Calculated properties

With r²SCAN, we obtain for C at the fcc Rh Σ7 (321)[-111] symmetric tilt GB (A = 0.81 nm² per solute) (remark: not checked against measurements; the host has moments that may be an artifact) an E(solute at its most stable site on either fracture surface) − E(solute on an interstitial site in bulk Rh) of -1.13 eV.

Calculations on a P-on-Si substitution (P_Si) in β-trisilicon tetranitride (charge -1, atom: P with 3 N at 1.72 to 1.77 Å, part of the defect) with HSE06 ΔSCF on r²SCAN geometries (remark: such values missed their lab check, which had only other elements) yield a P 2p core-level shift with respect to P_Si in the +1 charge state of -3.43 eV.

With HSE06, we obtain for O vacancy with added H near the amorphous HfO2/amorphous In3GaZn2O8 interface (2.9 Å deep in a-In3GaZn2O8, measured from interface 1) (remark: one site in one model) a spin-only total magnetic moment of the supercell, charge state +1 of 0.00 μ_B, a d(H–In), shortest bond of the H atom, q = +1 of 1.834 Å and an IAO partial charge on H (charge state +1) of -0.23 e.

With PBEsol, we obtain for a suspended (110)-oriented film, 1.2 nm in thickness, of cobalt monoaluminide (CoAl) (Pm-3m, cubic) (thickness: 6 atomic layers, top-side adsorbate: ordered N at 8.9 atoms/nm², temperature: 300 K, transport direction: [001]) (remark: not checked against measurements; the adsorbed layer is unstable against desorbing as molecules) a ballistic conductance per unit width of 7.67 G₀/nm, a ballistic Landauer conductance per cross-sectional area G/A of 0.496 ×10¹⁵ S/m², a ballistic conductance per unit area relative to bulk of 1.02, an electrical conductivity normalized to the bulk value for the same constant relaxation time of 0.646 and a ballistic conductance relative to the clean film along the same crystal direction of 0.740.

With LAK on r²SCAN geometries, we obtain for an O atom (bonded to 1 In, 1 Ga and 2 Zn; 3.26 Å from the defect) at interstitial H (charge -1; as a hydroxyl; nearest metals Ga at 2.5 Å, Ga at 2.6 Å, Ga at 2.9 Å, Ga at 3.0 Å and Zn at 3.2 Å) in amorphous In-Ga-Zn-O (In:Ga:Zn = 1:2:1) (remark: such values missed their lab check; a learned potential made the glass; metals trap two of the electrons, and in HSE06 such forms are almost never as stable as charge +1) a ¹⁷O quadrupole coupling C_Q (eQV_zz/h) of -1.42 MHz.

With HSE06 on r²SCAN geometries, we obtain for N_O at the (0001) I2 stacking fault in zinc monoxide (ZnO) (P6_3mc, hexagonal) (defect charge of -1) (remark: not checked against measurements) a dopant segregation energy at the site closest to the fault plane, taken from the side of the polar fault with the lower dopant energy, negative values meaning segregation is favored of 0.061 eV and a minimum segregation energy over sites near the planar fault, for the side of the polar fault on which the defect has the lower energy, negative if bound to the fault of -0.017 eV.

With r²SCAN with HSE06 band edges, we obtain for As on F's site in CaF2 (Fm-3m) (in the growth that favours it most, with chemical potentials relative to the elements of -0.06 eV for As and -5.12 eV for F) (remark: not checked against measurements) a formation energy at the VBM for charge state +2 of -4.64 eV, a formation energy at the VBM for charge state +1 of 0.42 eV, a formation energy at the VBM for charge state 0 of 5.91 eV, a formation energy at the VBM for charge state -1 of 11.89 eV, a formation energy at the VBM for charge state -2 of 18.82 eV and a defect formation energy E^f for a mid-gap Fermi level of 4.80 eV.

With rev-vdW-DF2, we obtain for the reaction 3/2 RuSi(s) + Ru(dmbd)(CO)3(g) → 3/2 SiO2(s) + 5/2 Ru(s) + 13/2 C(s) + 5/2 CH4(g) (dmbd: 2,3-dimethylbutadiene) (remark: this method missed its lab check, putting depositions too far uphill) an E_elec(products) − E_elec(reactants) of -8.80 eV, a Gibbs free energy of reaction at 200 °C and 1 bar partial pressure of each gas of -8.98 eV, a Gibbs free energy of reaction at 300 °C and 1 bar partial pressure of each gas of -9.01 eV and a Gibbs free energy of reaction at 400 °C and 1 bar partial pressure of each gas of -9.02 eV.

With B2GP-PLYP-D3(BJ)//ωB97X-D3(BJ), we obtain for I⁻ production by DEA to gas-phase BBrI with BBr as the neutral fragment (remark: not checked against measurements) a thermodynamic energy threshold E_thr at 0 K of -0.84 eV.

Calculations on copper as a solute on the (110) face of molybdenum (Mo) (Im-3m, cubic) (unreconstructed vicinal (5 4 -1) surface, steps along [1-11], terrace width 11.5 Å, one Cu per 8.1 Å of step length, Cu substituting for a surface-layer Mo atom in the middle of the terrace) with PBEsol yield a Δz above the unrelaxed top layer of the terrace of -0.12 Å and a shortest copper-molybdenum distance of 2.64 Å.

Calculations on the etch step (*O)3Si(OH) + H2O(g) + NH3(g) → (*O)2Si(OH)2 + *OH + NH3(g) (H2O breaking the Si-O back bond, with NH3 as the proton's relay) on α-cristobalite SiO2(101) with 4.9 single silanols per nm² (1.63 nm² cell) with HSE06-D3(BJ)//r²SCAN+rVV10 with a ωB97M-V cluster correction (remark: r2SCAN+rVV10 missed its lab check on barriers) yield a reaction barrier measured from the adsorbed initial state of 1.14 eV, an E(TS) − E(separated reactants) of -0.09 eV and an energy barrier for the back reaction from the adsorbed product complex of 0.24 eV.

Calculations on the aqueous equilibrium [Zn(H2O)6]²⁺ + C2H2N3⁻ ⇌ [Zn(C2H2N3)(H2O)5]⁺ + H2O (ligand, in any protonation state: 1,2,4-triazole) with ωB97M-V/C-PCM//B3LYP-D4 with no outer waters (remark: the same calculation in ωB97M-V/SMD missed its lab check) yield a lg K for complex formation at 25 °C of 11.2.

Calculations on the ionization of [InF(H2O)5]²⁺ in water to H⁺ and the conjugate base [InF(OH)(H2O)4]⁺ with LC-ωPBE-D3(BJ)/SMD//B3LYP-D4 with no outer waters and a literature proton hydration energy (remark: the same calculation in ωB97M-V/SMD missed its lab check; the method's mean absolute error on like measurements is 4.1 log units) yield a pKa value at 25 °C of 3.4.

Calculations on the gas-phase dissociation GeMe(OMe) → Ge(OMe) + CH3 with ωB97M-V//ωB97X-D3(BJ) (remark: not checked against measurements) yield a BDE at 0 K of 2.80 eV.

With LDA, we obtain for antipolar o-Hf0.5Zr0.5O2 (Pbca) with Te substituted at 12.5% of the cation sites (0 GPa, Hf14Zr14Te4O64 quasirandom supercell, single configuration) (remark: not checked against measurements) a shortest edge length of the pseudo-cubic unit cell of 5.006 Å, an intermediate axis length of the pseudocubic unit cell of 5.051 Å and a pseudocubic long-axis length of 5.226 Å.

Calculations on (cyclopentadienyl)trimethoxohafnium adsorbed on Cu (111), bare (0.88 nm² periodic slab model) with transition-state theory on rev-vdW-DF2//r²SCAN+rVV10 (remark: this method missed its lab check on desorption) yield an Arrhenius E_des for intact molecular desorption at 250 °C of 0.74 eV, a log10 of the rate constant for non-dissociative desorption in s⁻¹ at 150 °C of 11.3 and a log10 of the rate constant for non-dissociative desorption in s⁻¹ at 250 °C of 13.0.